Calculated properties

* InGa2B2P5 (R3m), pressure: 1.5 GPa: r2SCAN lowest zone-center optical phonon frequency (negative if imaginary) 48.99 1/cm
* CdPbSeTe (P3m1), pressure: 3 GPa: PET-OMat-S+D3(BJ) (machine-learned potential) lowest zone-center optical phonon frequency (negative if imaginary) 18.53 1/cm